Calculated properties

* tetragonal rubidium plutonium oxide (RbPuO3) in #140: r2SCAN total magnetic moment per atom 0.0 μB/atom
* hexagonal cesium radium iodide (CsRaI3) in #194: r2SCAN+rVV10 total magnetic moment per atom 0.0 μB/atom
* tetragonal Co3La4O10: PBE total magnetic moment per atom 0.0 μB/atom
* orthorhombic silver barium tin selenide (Ag2BaSnSe4) in #23: PBE total magnetic moment per atom 0.0 μB/atom
* MgRh2B2 in Fddd: r2SCAN total magnetic moment per atom 0.0 μB/atom
* trigonal rubidium lithium scandium antimonide (RbLi2ScSb2) in #164: r2SCAN total magnetic moment per atom 0.0 μB/atom
* monoclinic dysprosium cobalt technetium oxide (Dy2CoTcO6) in #14: r2SCAN (remark: 4f moments left out) total magnetic moment per atom 0.0 μB/atom
* monoclinic thallium antimony disulfide in #15: r2SCAN+rVV10 total magnetic moment per atom 0.0 μB/atom
* cubic lanthanum rhodium antimonide (LaRh4Sb12) in #204: r2SCAN total magnetic moment per atom 0.0 μB/atom
* K2MgBeF6 in Fm-3m: PBE total magnetic moment per atom 0.0 μB/atom
* LiFe(AsO4)(OH) in P-1: r2SCAN+U total magnetic moment per atom 0.0 μB/atom
* monoclinic B2FLi3O4 in #15: PBEsol total magnetic moment per atom 0.0 μB/atom
* D019 yttrium trialuminide in #194: PBE total magnetic moment per atom 0.0 μB/atom
* monoclinic potassium barium iron sulfide (K2BaFeS4) in #5: r2SCAN total magnetic moment per atom 0.0 μB/atom
* Y4P3 in R-3m: r2SCANh total magnetic moment per atom 0.0 μB/atom
* monoclinic N4Nb3O2Rb in #15: r2SCAN+rVV10 total magnetic moment per atom 0.0 μB/atom
* monoclinic F2OTc in #9: r2SCAN total magnetic moment per atom 0.0 μB/atom
* monoclinic LiInPb2 intermetallic in #10: r2SCAN total magnetic moment per atom 0.0 μB/atom
* Co2Sc3F15 in Pm: r2SCAN+U total magnetic moment per atom 0.0 μB/atom
* KSrNb2O6 in P4/mmm: r2SCAN total magnetic moment per atom 0.0 μB/atom
* orthorhombic H2MgO4V in #18: r2SCAN+D3 total magnetic moment per atom 0.1 μB/atom
* cubic Cl6H8N2Tc in #225: r2SCAN+rVV10 total magnetic moment per atom 0.0 μB/atom
* tetragonal magnesium iron germanide (MgFe2Ge2) in #139: r2SCAN total magnetic moment per atom 0.9 μB/atom
* tetragonal trinickel phosphide: r2SCAN total magnetic moment per atom 0.0 μB/atom